First-principles data

Calculations on GeNb2O6 (R3m) with DFT (r2SCAN) yield an elastic constant (C11) of 171 GPa, an elastic constant (C12) of 84.6 GPa, an elastic constant (C13) of -6.1 GPa, an elastic constant (C33) of 125 GPa, an elastic constant (C44) of 38.7 GPa and an elastic constant (C14) of 0.4 GPa.

Calculations on tetragonal SnFeNa2S4 (No. 82) with r2SCAN+rVV10 yield an electron effective mass of 5.80 electron masses.